formula	space group	functional	lowest Γ-point phonon frequency excluding acoustic modes (imaginary reported as negative) [cm-1]
Pb₂AlTaO₆	Fm3̄m, #225	SevenNet-0+D3(BJ) (machine-learned potential)	-32.44